Calculated properties

At the HSE06 level, a Li(C) center in C in Fd-3m, no. 227 (charge -2, spin 1/2, about C3v symmetry, nucleus: C with 4 C at 1.49 to 1.55 Å, 1.49 Å from the atom with the most spin, mean of 3 alike) shows a principal ¹³C hyperfine value (smallest in size) of -11.9 MHz, a principal ¹³C hyperfine value (middle in size) of -15.7 MHz, a principal ¹³C hyperfine value (largest in size) of -16.4 MHz and a core-polarization part of the isotropic ¹³C hyperfine coupling of 1.54 MHz.